{"formula": "SnGeSeS", "sg": "Amm2", "xc": "DFT (PBEsol)", "density ρ [g/cm^3]": 5.457, "mean nearest-neighbour (NN) spacing [Å]": 2.670, "unit-cell parameter a [Å]": 5.701, "cell length b [Å]": 5.682, "c-axis lattice parameter [Å]": 17.04, "mean interatomic distance between sulfur and its 6 nearest neighbouring atoms [Å]": 2.817}